ordered Ga0.75Al0.25P (space group P-43m) | r2SCAN | pressure shift rate of the highest-frequency vibrational mode: 6.7 cm-1/GPa | Grüneisen parameter of the highest-frequency mode: 1.36 | minimum mode Grüneisen parameter γ_min (ω ≥ 50 cm-1): -0.9 | modulus of volume elasticity: 88 GPa
Sr3Ga3Ge2SbO14 (space group P321) | r2SCAN | pressure shift rate of the highest-frequency vibrational mode: 5.1 cm-1/GPa | Grüneisen parameter of the highest-frequency mode: 0.65 | minimum mode Grüneisen parameter γ_min (ω ≥ 50 cm-1): -0.7 | modulus of volume elasticity: 106 GPa
Mg23Sr6 (space group Fm-3m) | r2SCAN | pressure shift rate of the highest-frequency vibrational mode: 13.0 cm-1/GPa | Grüneisen parameter of the highest-frequency mode: 1.42 | minimum mode Grüneisen parameter γ_min (ω ≥ 50 cm-1): 0.8 | modulus of volume elasticity: 30 GPa
Mo3Zn2O8 (space group P6_3mc) | r2SCAN+U | pressure shift rate of the highest-frequency vibrational mode: 4.1 cm-1/GPa | Grüneisen parameter of the highest-frequency mode: 0.90 | minimum mode Grüneisen parameter γ_min (ω ≥ 50 cm-1): 0.3 | modulus of volume elasticity: 187 GPa
WMo2O6 (space group P42/mnm) | r2SCAN+U | pressure shift rate of the highest-frequency vibrational mode: 3.6 cm-1/GPa | Grüneisen parameter of the highest-frequency mode: 0.96 | minimum mode Grüneisen parameter γ_min (ω ≥ 50 cm-1): -6.2 | modulus of volume elasticity: 219 GPa
monoclinic lanthanum monosilicate | r2SCAN | pressure shift rate of the highest-frequency vibrational mode: 2.4 cm-1/GPa | Grüneisen parameter of the highest-frequency mode: 0.21 | modulus of volume elasticity: 88 GPa
Sc5Ti3N8 (space group R-3m) | r2SCAN | pressure shift rate of the highest-frequency vibrational mode: 3.2 cm-1/GPa | Grüneisen parameter of the highest-frequency mode: 1.15 | minimum mode Grüneisen parameter γ_min (ω ≥ 50 cm-1): 1.15 | modulus of volume elasticity: 243 GPa
IrNi8 (space group I4/mmm) | r2SCAN | pressure shift rate of the highest-frequency vibrational mode: 2.6 cm-1/GPa | Grüneisen parameter of the highest-frequency mode: 2.13 | minimum mode Grüneisen parameter γ_min (ω ≥ 50 cm-1): 1.4 | modulus of volume elasticity: 230 GPa
1T'-tantalum(IV) telluride | r2SCAN+rVV10 | pressure shift rate of the highest-frequency vibrational mode: 2.4 cm-1/GPa | Grüneisen parameter of the highest-frequency mode: 0.37 | minimum mode Grüneisen parameter γ_min (ω ≥ 50 cm-1): 0.37 | modulus of volume elasticity: 36 GPa
silicon diphosphate (space group P6_3/m) | r2SCAN | pressure shift rate of the highest-frequency vibrational mode: 10.8 cm-1/GPa | Grüneisen parameter of the highest-frequency mode: 0.71 | minimum mode Grüneisen parameter γ_min (ω ≥ 50 cm-1): -0.85 | modulus of volume elasticity: 85 GPa
AlGd3O (space group Pm-3m) | r2SCAN | pressure shift rate of the highest-frequency vibrational mode: 9.8 cm-1/GPa | Grüneisen parameter of the highest-frequency mode: 2.09 | minimum mode Grüneisen parameter γ_min (ω ≥ 50 cm-1): 0.8 | modulus of volume elasticity: 84 GPa
ZnY2O4 (space group C2/m) | r2SCAN | pressure shift rate of the highest-frequency vibrational mode: 5.8 cm-1/GPa | Grüneisen parameter of the highest-frequency mode: 1.02 | minimum mode Grüneisen parameter γ_min (ω ≥ 50 cm-1): -0.2 | modulus of volume elasticity: 123 GPa
orthorhombic TiGdO3 | r2SCAN+U | pressure shift rate of the highest-frequency vibrational mode: 4.5 cm-1/GPa | Grüneisen parameter of the highest-frequency mode: 1.33 | minimum mode Grüneisen parameter γ_min (ω ≥ 50 cm-1): 0.51 | modulus of volume elasticity: 188 GPa
CuEuP (space group P6_3/mmc) | r2SCAN | pressure shift rate of the highest-frequency vibrational mode: 7.2 cm-1/GPa | Grüneisen parameter of the highest-frequency mode: 1.92 | minimum mode Grüneisen parameter γ_min (ω ≥ 50 cm-1): 0.9 | modulus of volume elasticity: 78 GPa
Sn3Se2S2 (space group C2/m) | r2SCAN+rVV10 | pressure shift rate of the highest-frequency vibrational mode: 9.0 cm-1/GPa | Grüneisen parameter of the highest-frequency mode: 0.66 | minimum mode Grüneisen parameter γ_min (ω ≥ 50 cm-1): -0.3 | modulus of volume elasticity: 21 GPa
Mg2PN3 (space group Cmc21) | r2SCAN | pressure shift rate of the highest-frequency vibrational mode: 5.1 cm-1/GPa | Grüneisen parameter of the highest-frequency mode: 0.81 | minimum mode Grüneisen parameter γ_min (ω ≥ 50 cm-1): 0.35 | modulus of volume elasticity: 159 GPa